Calculated properties

Compound & Space group & Method & net spin moment [μ_B/atom] \\
\hline
BaSe2S & P-421m, tetragonal & r2SCAN+rVV10 & 0.0 \\